First-principles data

* pristine Cu2O (111) facet, surface Cu atom (bonded to O, and to O of the adsorbate; 0.6 Å below the adsorbate-free surface's top heavy atom) beside intact adsorbed HCOOH, adsorption density 0.81 nm⁻²: r2SCAN ΔSCF on r2SCAN+rVV10 geometries (remark: its lab check passed, but had no case like this; another termination may be more stable; the surface is metastable, as it has a lower form; partly dissociated, with a bond stretched by over 18%; includes a rearrangement of the slab; less sure for a transition metal in a compound) Cu 2p3/2 CLS relative to the substrate component 0.21 eV, initial-state component of the Cu 2p3/2 binding energy shift with respect to the substrate line -0.17 eV, final-state contribution to the Cu 2p3/2 core-level shift relative to the substrate peak 0.38 eV